First-principles data

Task: estimate the phonons alone in r2SCAN, at 300 K result for Nb2SiS (P-6m2) (spin-orbit: if heavy).
Answer: phonon-limited electrical resistivity at 300 K (r2SCAN, including any spin-orbit correction) 37.26 μΩ·cm and r2SCAN electron mean free path at 300 K, including any spin-orbit correction 11.8 nm

Q: What does r2SCANh give for W2Pb3O9 (R-3c)?
A: The theoretical band gap is 4.2 eV.

Q: What does r2SCAN+rVV10 give for Dy9S8F11 (C2/m) (remark: 4f levels left out)?
A: The theoretical Kane energy at the minimum direct band gap is 0.09 eV.

Q: What does r2SCAN meta-GGA give for Mn2Cu10S7 (Cc)?
A: The formation energy is -0.4 eV atom⁻¹.

Task: estimate the HSE06 hybrid DFT result for Ca2OCl2 (P21/c).
Answer: theoretical band gap 5.7 eV

Task: estimate the Boltzmann equation in r2SCAN result for TiMg2O3 (P63/mmc) (temperature: 300).
Answer: average lattice thermal conductivity at 300 K (r2SCAN) 39.9 W/(m K), lattice thermal conductivity along the least conductive direction at 300 K (BTE, r2SCAN) 25.90 W/(m K), ratio of κL in the most conductive direction to that in the least conductive at 300 K (Boltzmann transport, r²SCAN) 1.81, r2SCAN Boltzmann-equation mean phonon linewidth relative to frequency at 300 K 0.38 % and off-diagonal share of the lattice thermal conductivity at 300 K from r2SCAN Boltzmann transport 0.87 %

Q: What does r2SCAN meta-GGA give for Al3B (R-3m)?
A: The formation energy is 0.0 eV atom⁻¹.

Q: What does r2SCAN meta-GGA give for Ti3SiB4 (P-6m2)?
A: The mean atomic volume is 10 A^3/atom.